Calculations on YPb3 (space group Pm-3m, #221) with r2SCAN+rVV10 yield a heat of formation of -0.4 eV/atom. Measurements on it find a formation enthalpy of -112.1 kJ/mol (direct isoperibol calorimetry).
Calculations on NiAuSb2 (space group P-3m1, #164) with the Boltzmann equation for a metal (on r2SCAN's electron-phonon coupling, with PBEsol's spin-orbit correction) yield a conduction-electron mean free path at room temperature calculated with r2SCAN plus any correction for spin-orbit interaction of 9.4 nm, a ρ_ph(300 K) from r2SCAN with any SOC correction of 13.77 uOhm cm, an electrical resistivity of a square nanowire 8 nm wide at room temperature (r2SCAN, with any SOC correction) of 24.4 uOhm cm, a Drude relaxation time at room temperature of 10.2 fs, a r2SCAN electrical resistivity anisotropy ratio (max/min, including any SOC correction) of 1.62 and a phonon-limited resistivity at room temperature along the most conductive direction (r2SCAN, with any spin-orbit correction) of 12.01 uOhm cm.
With Boltzmann equation in the hybrid HSE06, we obtain for AgHg2InSe4 (space group I-42m, #121) (temperature: 300) (remark: k-mesh untested) a HSE06-BTE ⟨κ_l⟩ at room temperature of 0.85 W/m·K, a HSE06-BTE phonon thermal conductivity at room temperature, minimised over all directions of 0.80 W/m·K and a lattice thermal conductivity anisotropy ratio κ_max/κ_min at room temperature (BTE, HSE06) of 1.09.
With r2SCAN, we obtain for the NaAlTe2(100) surface (space group I4/mcm, #140) a γ_surf of 0.1 J/m².
With r2SCAN, we obtain for chalcopyrite CaGeN2 a principal component of the electric field gradient at the nitrogen nucleus of 4.30 10²¹ V/m², a nitrogen quadrupole asymmetry parameter of 0.37 and a magnitude of e²qQ/h for ¹⁴N of 2.125 MHz.
With DD-RSH-CAM with spin-orbit coupling, we obtain for Cd2UO5 (space group C2/c) a calculated band gap of 5.2 eV.
Calculations on RbBiZnTe3 (space group Cmcm, #63) with r2SCAN+rVV10 yield a net magnetization of 0.0 μ_B/atom.
Calculations on the (010) surface of AgMgGaSe3 (space group Cc) with r2SCAN+rVV10 yield a γ_surf of 0.5 J/m².
With r2SCAN, for the best-conducting or the mean polarisation, we obtain for Y3Pt2Ga9 (space group Immm) (remark: above a zero of ε1 at 1.02 eV that is too damped to count) a lowest plasmon resonance energy (max-conductivity or avg. polarization) of 14.71 eV.
With r2SCAN, with independent particles, we obtain for PaPb3 (space group Pm-3m, #221) an imaginary part of the film's refractive index at 365 nm of 3.40 and a film refractive index at 365 nm of 2.00.
Calculations on Ac3SnSe2 (space group P-3m1, #164) with r2SCAN+rVV10 yield an atomic volume of 34 Å3/atom.
Calculations on TiV5C4 (space group C2/m, #12) with r2SCAN yield a ρ_calc of 5.55 g/cm^3, a formation energy with respect to competing phases of 80 meV per atom, a cohesive energy of 6.45 eV/atom and a total density of states (TDOS) at E_F of 0.52 per eV per atom.
With r2SCAN, we obtain for the CuBeGaSe3(51-2) surface (space group Cm, #8) a γ_surf of 0.5 J/m².
Calculations on ScGaO3 (space group P-3c1, #165) with PBE0 yield a calculated direct gap E_g^dir of 5.54 eV, a ρ_calc of 4.97 g/cm^3 and a formation energy with respect to competing phases of 4 meV per atom.
Calculations on the ScZr4N4(31-2) surface (space group C2/m, #12) with r2SCAN yield a work function of 2.7 eV.
With AMSET without the carriers' screening of phonons (r2SCAN's bands fitted to HSE06's, with spin-orbit coupling), we obtain for BeCdSi2As4 (space group I-4, #82) a relative contribution of polar optical phonons to electron scattering in the pure crystal at 600 K of 89 %, a ratio of the maximum n-type power factor along the best axis to the worst-axis power factor at the same carrier concentration (AMSET, 600 K) of 1.2, a peak n-type thermoelectric power factor S²σ at 600 K along the most favorable axis, from AMSET of 68.8 μW/(cm K²), an electrical conductivity at an electron concentration of 10¹⁹ cm⁻³ and 600 K (AMSET) of 152 S/cm and a μ_e (n = 10¹⁹ cm⁻³, 600 K, AMSET) of 95 cm² V⁻¹ s⁻¹.